[LAK on r2SCAN geometries] a-InGaZnO₄ model prepared by cooling at 3 K/ps, Zn atom (bonded to 4 O; 2.86 Å from the defect) at an O vacancy holding one H (charge +1; as H on metal; the missing O was bonded to 3 In; nearest metals In at 2.1 Å, In at 2.1 Å, In at 2.2 Å, Zn at 2.9 Å and Ga at 3.4 Å) (remark: such values missed their lab check; a learned potential made the glass): nuclear quadrupole coupling constant C_Q of ⁶⁷Zn = 21.5 MHz